Computed values

KGdGeS<sub>4</sub> (P2<sub>1</sub>)
functional: r²SCAN+rVV10
net magnetic moment: 0.00 μB per atom

CaMnGe<sub>2</sub>O<sub>6</sub> (C2/c)
functional: r²SCAN+U
net magnetic moment: 0.00 μB per atom